DFT results

Q: What does PBE give for a (112̄0)-cut slab of strontium digermanide (SrGe₂) (about 8 Å thick, with Na for the outermost Sr)?
A: The mean distance to the nearest neighbour is 2.826 Å, the height between the outermost atoms is 6.780 Å and the distance from a replaced site to the nearest atom of the rest of the film is 3.501 Å.